{"compound": "rhombohedral Li4Ti3Cl8", "space_group": "R3m, no. 160", "system": "ISPIN = 1", "method": "r2SCAN meta-GGA", "shear modulus [GPa]": 27, "Young's modulus [GPa]": 66}
{"compound": "trigonal Tl3SbTeSe2", "space_group": "P31, no. 144", "method": "r²SCAN+rVV10", "shear modulus [GPa]": 7.1, "Young's modulus [GPa]": 19.2}